Calculated properties

Formula	Symmetry	System	Theory	VBM depth below vacuum [eV]
(110)-oriented Ga<sub>2</sub>SbAs surface	Pmn2<sub>1</sub>	-	r²SCAN+rVV10	4.90
(010)-oriented Hf<sub>3</sub>Ti<sub>7</sub>O<sub>20</sub> surface	P2<sub>1</sub>/c	-	DFT-r2SCAN	7.78
(0001)-oriented BaMgPt<sub>2</sub>O<sub>6</sub> surface	P6<sub>3</sub>/mcm	-	DFT-r2SCAN	2.18
CuCo2O4	I41/amd	(110) surface	DFT-r2SCAN	5.29